{"formula": "NiPdIn4", "sg": "P4/mmm", "xc": "r2SCAN meta-GGA", "phonon-limited resistivity at 300 K [μΩ cm]": 6.3}
{"formula": "Ca4N2ClI", "sg": "P-6m2", "xc": "DFT-LDA", "calculated band gap [eV]": 2.22}
{"formula": "KAlS2", "sg": "P-4m2", "xc": "PET-OMAD-S (machine-learned potential)", "remark": "without LO-TO splitting", "top optical phonon [cm-1]": 475}
{"formula": "Ti2NbC2Si", "sg": "P63mc", "xc": "PET-OMAD-S (machine-learned potential)", "bulk modulus [GPa]": 192}
{"formula": "gamma-Ge3N4", "case": "+3% uniaxial strain parallel to [111]", "experiment": "Ge3N4 (amorphous): static permittivity 8 (CVD film)", "xc": "DFT (PBEsol)", "static permittivity": 16.5}
{"formula": "Nb4Ag3", "sg": "P6/mmm", "xc": "MACE-MPA-0 (machine-learned potential)", "energy of formation [eV/atom]": 0.30}
{"formula": "Heusler HfPd2Sn", "sg": "Fm-3m", "xc": "r2SCAN meta-GGA", "remark": "without LO-TO splitting", "top optical phonon [cm-1]": 144}
{"formula": "Mg2PbSiSb4", "sg": "I-4", "case": "(001)-plane biaxial strain: -0.8%", "xc": "LAK", "calculated band gap [eV]": 0.44}
{"formula": "BaSrPt2As2", "sg": "P-3m1", "xc": "optB88-vdW", "volume [Å³/atom]": 25.2}
{"formula": "TaNb2Au6In3", "sg": "Cmmm", "xc": "r2SCAN meta-GGA", "lowest optical phonon at the zone centre (negative if imaginary) [cm⁻¹]": 59.41}
{"formula": "Ba3Sc4O9", "sg": "R-3", "xc": "r2SCAN0", "calculated band gap [eV]": 6.15}
{"formula": "PdAlO2", "sg": "P6_3/mmc", "xc": "SevenNet-l3i5 (machine-learned potential)", "lowest optical phonon at the zone centre (negative if imaginary) [cm⁻¹]": 63.67}
{"formula": "Ge2N2O", "sg": "Cmc21", "xc": "DFT-LDA", "calculated band gap [eV]": 2.86}
{"formula": "Ag2ScGaSSe3", "sg": "P1", "xc": "r2SCANh", "volume [Å³/atom]": 25.3}
{"formula": "ordered Mg0.5Hg0.5Te", "sg": "I-42d", "xc": "PBEsol+D3(BJ)", "energy of formation [eV/atom]": -0.38}
{"formula": "TaPt2S3Se3", "sg": "P3m1", "case": "-0.8% uniaxial strain parallel to [1-100]", "xc": "r2SCAN+rVV10", "density of states within about 0.2 eV of the Fermi level [states/eV per atom]": 0.238}
{"formula": "LaCuPdIn", "sg": "R3m", "xc": "PET-OMat-S (machine-learned potential)", "lowest optical phonon at the zone centre (negative if imaginary) [cm⁻¹]": 49.16}
{"formula": "HfMoSe3Te", "sg": "P3m1", "xc": "rVV10", "energy of formation [eV/atom]": -0.71}
{"formula": "Mg7Sn", "sg": "Fm-3m", "xc": "DFT-LDA", "lowest optical phonon at the zone centre (negative if imaginary) [cm⁻¹]": 94.71}
{"formula": "Cu3Au-type TiPt3", "case": "+2% uniaxial strain parallel to [111]", "xc": "EAM (force field)", "remark": "without LO-TO splitting", "top optical phonon [cm-1]": 244}
{"formula": "KNaSn2Br6", "sg": "R3", "xc": "PET-OMat-S (machine-learned potential)", "energy of formation [eV/atom]": -1.28}
{"formula": "Al3InS4Se2", "sg": "Cm", "xc": "LAK", "remark": "doubtful: it includes the strain energy of another functional's geometry", "energy of formation [eV/atom]": -1.08}
{"formula": "ZrTiS4", "sg": "P-1", "xc": "PET-OMAD-S (machine-learned potential)", "highest zone-centre vibration of the computed cell [cm⁻¹]": 397.2, "energy of mixing from TiS2 and ZrS2 in the P21/c structure [meV/atom]": 13.19}
{"formula": "RbKBr2F2", "sg": "Cmcm", "xc": "r2SCAN meta-GGA", "volume [Å³/atom]": 25.4}
{"formula": "Sn2SiGe3", "sg": "P3m1", "xc": "PET-MAD-S 1.6 (machine-learned potential)", "lowest optical phonon at the zone centre (negative if imaginary) [cm⁻¹]": 43.17}
{"formula": "Hg3Zn3Se4Te2", "sg": "Cm", "xc": "DFT (PBEsol)", "energy of formation [eV/atom]": -0.34}
{"formula": "InBSb2", "sg": "P-4m2", "case": "+2% uniaxial strain parallel to [100]", "xc": "r2SCAN+D4", "volume [Å³/atom]": 25.8}
{"formula": "Ag2Al2Se2TeS", "sg": "P1", "xc": "MACE-MPA-0 (machine-learned potential)", "volume [Å³/atom]": 25.9}
{"formula": "Sc2MoAl2Ga", "sg": "C2/m", "case": "+5.4% shear strain between [010] and [100]", "xc": "r2SCAN meta-GGA", "mean distance to the nearest neighbour [Å]": 2.761, "shortest distance from Sc to its first shell of neighbours [Å]": 3.030, "longest distance from Sc to its first shell of neighbours [Å]": 3.398}
{"formula": "In4NP2As", "sg": "R3m", "case": "external pressure of 2 GPa", "xc": "PET-MAD-S 1.6 (machine-learned potential)", "remark": "without LO-TO splitting", "top optical phonon [cm-1]": 529}
{"formula": "CdHe2SnF6", "sg": "Fm-3m", "xc": "r2SCAN meta-GGA", "energy of formation [eV/atom]": -2.10}
{"formula": "CaZr2Pt2", "sg": "I4/mmm", "xc": "r2SCAN+SOC", "energy of formation [eV/atom]": -0.92}